crystal  symmetry  system  method  remark  E_vac − E_VBM [eV]
Rb2Te5  C2/m  (110) surface, 20.2 Å film  HSE  -  3.86
In3Ga3SSe5  #8  2D sheet, 1-layer  rVV10  -  5.98
HfZrSnSe6  #146  2D sheet, 2-layer-thick film  r²SCAN-L  -  5.96
Ba2AuSb  #225  (110)-oriented surface, 11.5 Å thick  r²SCAN+D3(BJ)  -  3.11
ordered Hg0.4Zn0.6Te  #119  (100)-oriented surface, 4.4 Å thick  GGA-PBEsol  -  4.99
LuScS2Br2  #25  2D sheet, 2-layer-thick film  optB88-vdW  doubtful  6.67
Mg2SnSiP4  #82  (100)-oriented surface, 5.8 Å thick  N12-SX  -  5.13
Ca2ZnNAs  P21/m  (010) surface, 3.8 Å film  r²SCAN  -  2.86
Si3Ge2Sn  #8  (010)-oriented surface, 4.0 Å layer with hydrogen surface passivation  DFT-LDA  -  4.97
Ga2SiS  I-42d  (110) surface, 5.9 Å film  r²SCAN+D3(BJ)-ATM  -  5.24
In3Al2P5  C2  (100) surface, 13.5 Å film  MS0  -  4.80
InGaSTe  P-3m1  sheet, 2 layers  DFT-LDA  -  4.85